DFT results

compound, symmetry, case, functional, remark, result
the reaction Zr(C2H5)Cl3* → ZrCl3* + C2H5* on Al-terminated D023-ZrAl3(110), -, -, harmonic transition-state theory on optB88-vdW//rev-vdW-DF2, the same calculation in rev-vdW-DF2 missed its lab check on barriers, "log10 of the forward rate coefficient in s⁻¹ at 200 °C 7.6; log10 of the forward rate coefficient in s⁻¹ at 300 °C 8.8; log10 of the forward rate coefficient in s⁻¹ at 400 °C 9.6; log10(k_rev/s⁻¹) at 300 °C, per site at unit coverages 10.9"
oxygen vacancy near the a-La₂O₃/a-HfO₂ interface, -, "4.1 Å into the amorphous HfO2 from interface 2, at a site bonded to 3 Hf", TASK, one site in one model; a metastable level in HSE06; the same calculation in HSE06 missed its lab check, (-1/-2) charge transition level above the VBM of amorphous La₂O₃ 3.75 eV
"amorphous multicomponent oxide with In, Ga and Zn cations in a mole ratio of 10:1:1", -, "Ga atom (neighbours O at 1.87, 1.91 and 1.93 Å; H at 1.55 Å; nearest metal In at 3.04 Å; 1.55 Å from the defect) at an O vacancy holding one H (charge -1; as H on metal; the missing O was bonded to 2 In and 1 Ga; nearest metals In at 1.6 Å, In at 2.1 Å, Ga at 2.4 Å, Zn at 3.6 Å and In at 3.9 Å)", HSE06 on r2SCAN geometries, "such values missed their lab check; a learned potential made the glass; it may ionize in a larger cell; metals trap two of the electrons, and in HSE06 such forms are almost never as stable as charge +1", NQCC C_Q for Ga-71 41.8 MHz; EFG asymmetry parameter η 0.56
"β-Si₃N₄ (0001) slab, Si-H coverage 6.0 nm⁻² and NH coverage 6.0 nm⁻²", -, "etch step (*N)2(*NH)SiH + H2O(g) → (*N)(*NH)SiH(OH) + *NH (H2O breaking the Si-N back bond (to *N)), 1.50 nm² cell", rev-vdW-DF2//r2SCAN+rVV10, not checked against measurements, reactant adsorption energy (negative if bound) -0.37 eV; reaction energy from separated reactants to product 0.69 eV; net energy change from non-interacting reactants to product at the preferred site among those tested -0.10 eV
one Mn interstitial in organosilicate glass (SiCOH) with one CH3 per Si, -, "charge +2, mean over cells' lowest sites", r2SCAN, the glass is a bond-switching model, QTAIM charge of Mn 1.56 e; total magnetic moment 5 μB
rhombohedral LaAlO3, R-3c, "Si migration by the interstitial mechanism, path: the lowest for long-range travel, charge +4", HSE06, depends on the cell's size; not checked against measurements, migration energy 1.05 eV
Mn substituting for Co at the Σ3 (112)[1-10] symmetric tilt grain boundary in fluorite CoSi2, -, 2.89 solute atoms per nm², r2SCAN, the solute changed the boundary's structure, "shortest Mn–Si interatomic distance 2.39 angstrom; Bader partial charge on the Mn solute 0.22 e; segregation-induced normal expansion of the grain boundary, relative to the undecorated boundary 0.11 angstrom; moment on the Mn solute atom 2.48 μB"
bare Cu(100) surface, -, "band of the rock of CH3 bonded to Si (the higher in wavenumber of 2 such; 3 modes per cell) at the reacting site after the step SiMe3(NMe2) → SiMe3* + NMe2*, 1.0 nm² cell", rev-vdW-DF2, such values missed their lab check in r2SCAN+rVV10; the product may have lower forms, mean harmonic wavenumber weighted by IR intensity 809 cm⁻¹
PSG with a 1:8 P:Si atomic ratio (modeled as Si₃₂P₄O₇₄), -, "reaction P=O + HCl → P(Cl)-OH of one molecule with one P=O bond, at one 1.45 Å bond picked as typical, with the attacked P bonded to O at 1.45, O at 1.57, O at 1.57 and O at 1.58 Å, and the double bond's O to 1 P, with the molecule beside it, before it reacts", r2SCAN+rVV10, the glass is a bond-switching model, d(P_attacked–O_double bond) 1.47 angstrom; r(P_attacked–Cl_molecule) 3.32 angstrom; distance of the transferred hydrogen atom from the molecule's chlorine atom 1.35 angstrom; double-bond-O to transferred-H distance 1.52 angstrom
"amorphous multicomponent oxide with In, Ga and Zn cations in a mole ratio of 1:3:6", -, "Ga atom (neighbours O at 1.82, 1.84, 1.85 and 1.88 Å; nearest metal Zn at 2.84 Å; 3.35 Å from the defect) at an O vacancy (charge +2; the missing O was bonded to 1 Ga and 3 Zn; nearest metals Zn at 2.2 Å, Ga at 2.3 Å, Zn at 2.5 Å, Zn at 2.6 Å and Ga at 3.1 Å)", r2SCAN, "not checked against measurements; a learned potential made the glass; includes a lasting rearrangement of the glass; without the cell's charged background, about 0.2 eV higher per unit of positive charge; with the core hole its sign may differ", "Ga 1s binding energy shift without final-state effects, relative to the Ga average in the defect-free film -0.13 eV; initial-state Ga 1s core-level binding energy shift relative to the same atom in the defect-free structure -0.32 eV"
cyclo[C(CH₂CH₃)CH₂CH₂CH₂CH]* → cyclo[C(CH₂CH₃)CH₂CH₂CHCH]* + H* on Rh(100), -, -, rev-vdW-DF2, -, length of the breaking C-H bond in the transition state 1.41 angstrom; magnitude of the TS imaginary frequency with the slab atoms held fixed 642 cm⁻¹; transition-state net Bader charge of the adsorbate -0.04 e; ZPE difference between transition state and initial state -0.12 eV
tetragonal P4mm KNbO₃(001) ferroelectric capacitor with Rh(001) electrodes under short-circuit boundary conditions, -, "16 cation planes thick, ending in NbO2 below and KO above, fcc Rh strained to fit the film, abrupt single-domain model, polarized toward the top interface, reached by spontaneous reversal from the opposite polarity, planes counted from the interface that the polarization points away from", r2SCAN+rVV10, not checked against measurements, local cation–anion polar displacement normal to the interface at cation plane 1 0.05 angstrom; local cation–anion polar displacement normal to the interface at cation plane 2 0.14 angstrom; local cation–anion polar displacement normal to the interface at cation plane 3 0.15 angstrom; local cation–anion polar displacement normal to the interface at cation plane 4 0.10 angstrom; local cation–anion polar displacement normal to the interface at cation plane 5 0.15 angstrom; local cation–anion polar displacement normal to the interface at cation plane 6 0.10 angstrom